LDA predicts that triclinic C$_{5}$H$_{9}$NO$_{6}$S (space group P$\bar{1}$, No. 2) (under uniaxial strain of -1.5% in the [001] direction) has a calculated E$_{g}$ of 2.9 eV.